Calculated properties

When Fe2Co [I4/mmm, No. 139] is calculated with r2SCAN+SOC, the theoretical band gap Eg is 0.0 eV.
We ran HISS on C6H10S2 [P21/c, No. 14] and found that its theoretical band gap Eg is 5.3 eV.
We ran rev-vdW-DF2 on N [Immm, No. 71] and found that its cell volume per atom is 21 A^3/atom.
When Al2Ga2S5Se [C2, No. 5] (-1.5% biaxial strain parallel to (001)) is calculated with r²SCAN, the electron effective mass is 0.45 m₀.
When CH4P2Te [P21212, No. 18] (under 0.5 GPa) is calculated with BEEF-vdW, the cell volume per atom is 19 A^3/atom.
When Cd4Pd2GaAl [P-6m2, No. 187] (-2.4% biaxial strain parallel to (0001)) is calculated with r²SCAN, the cell parameter a is 4.295 angstrom, the unit-cell parameter c is 8.979 angstrom, the D_calc is 8.788 g/cm^3, the mean NN distance is 2.664 angstrom, the smallest first-neighbour distance of palladium is 2.480 angstrom and the longest center-to-vertex distance in the Pd coordination polyhedron is 2.955 angstrom.
When Sc3CoGa3Ge2 [P-62m] (-0.75% uniaxial strain along [1-100]) is calculated with r²SCAN, the strain averaged over the two transverse directions is 0.177 %.
We ran r²SCAN on Pt7Pb [Fm-3m, No. 225] and found that its ν_VRH is 0.411, its longitudinal wave velocity of the polycrystalline aggregate is 3.784 km s⁻¹, its polycrystalline transverse sound velocity is 1.470 km s⁻¹ and its θD^el is 196.0 K.
When Nb6Mn7 [R-3m, No. 166] is calculated with OFR2, the near-Fermi-level density of states (DOS, window half-width ≈ 0.4 eV) is 1.299 states/eV per atom.
We ran r²SCAN on pyrite IrS2 and found that its D_calc is 9.113 g/cm^3, its mean NN distance is 2.357 angstrom, its cell parameter a is 5.717 angstrom and its average distance from the S site to its 3 nearest neighbors is 2.357 angstrom. When IrS2 (Pnma) is measured, the density is 8.43 g/cm³ (298 K).
We ran r2SCAN+rVV10 on PbS [Cmcm, No. 63] (under 6 GPa) and found that its onset of the high-absorption region (α ≥ 10/μm) is 1.933 eV, its reflectance at 589 nm is 45.90 %, its real part of the complex refractive index at 589 nm is 5.051, its real part of the complex refractive index at 193 nm is 1.306 and its optical constant k at λ = 193 nm is 2.181. In the lab, PbS (Fm-3m) at ambient pressure shows a refractive index of 4.01 (at 10000 nm).
We ran LDA on Rb4CdZnSn2 [C2/m] and found that its E_form is -0.2 eV atom⁻¹.